Simulation summary

[r²SCAN+rVV10] rock-salt YBi (space group Fm-3m), (111) surface, ending in half a plane of Bi over Y: electron work function = 4.87 eV
[DFT (r2SCAN)] NdAu₃Al₇ (101̄1) surface (space group R3̄c), terminated by a half-occupied layer of AuAl, with Al, Al, AuAl and Nd beneath: electron work function = 4.08 eV